LAK run on TiV2B6 (space group R-3m) (remark: doubtful: it includes the strain energy of another functional's geometry) finished: mixing energy relative to TiB₂ and VB₂ in the P6/mmm structure = 7.979 meV per atom
WC run on Ti2VB6 (space group R-3m) (remark: doubtful: it includes the strain energy of another functional's geometry) finished: mixing energy relative to TiB₂ and VB₂ in the P6/mmm structure = 4.297 meV per atom